Computed values

Sr3Zn6Sn5 (space group Pmmn) | DFT (r2SCAN) | total DOS at the Fermi energy calculated with SOC: 0.35 per eV per atom
SrInBi (space group Pnma) | r²SCAN+rVV10 | total DOS at the Fermi energy calculated with SOC: 0.15 per eV per atom
Zr4PtZn3 (space group Pmm2) | DFT (r2SCAN) | total DOS at the Fermi energy calculated with SOC: 0.74 per eV per atom | SOC-corrected cohesive energy: 4.47 eV atom⁻¹
TiVSn4 (space group I4/mcm) | DFT (r2SCAN) | total DOS at the Fermi energy calculated with SOC: 0.43 per eV per atom